Crystal	Symmetry	Case	Theory	Remark	Result	measured
SnGe5N8	Pm	-	PBEsol	doubtful	mass density 5.411 g cm⁻³	-
Ga10AlInP10As2	P1	neutral As interstitial, 24-atom cell, from the pure elements	PBE	doubtful: it includes the strain energy of another functional's geometry	defect formation energy 2.93 eV	-
trigonal Si2CGe	No. 156	-	GFN1-xTB (tight binding)	-	average DOS within approximately ±0.4 eV of the Fermi level 0.096 states/eV per atom	-
Ni3Sn	P63/mmc	(0001) surface, 4.2 Å film	PET-OMat-S (machine-learned potential)	-	surface energy γ 1.33 J/m²	-
Ca3S2Se	P-6m2	(11-20) surface, 4.0 Å film	LDA	-	valence band maximum below the vacuum level 5.48 eV	-
theta-Al2O3(100) surface	-	slab thickness = 11.6 Å	LDA	doubtful: it includes the strain energy of another functional's geometry	surface energy γ 0.96 J/m²	Al2O3 (phase not stated): mean surface energy = 0.905 J/m² (face)
lacunar spinel Mo4GaSe8(001) surface	-	slab thickness = 15.2 Å	LDA	doubtful: it includes the strain energy of another functional's geometry	surface energy γ 0.57 J/m²	-
monoclinic Mg3Cd5Se2Te6	No. 8	Sb_{Te} center (site 6 of 6), substitution level 1/18	PBE	doubtful: it includes the strain energy of another functional's geometry	ΔE_sub 1.72 eV	-